First-principles data

r2SCAN meta-GGA predicts that trigonal Ca$_{2}$H$_{3}$Br (P$\bar{3}$m1) has a density of 3.01 g/cm³, an energy above competing phases of 14 meV/atom and a cohesive energy of 3.17 eV/atom.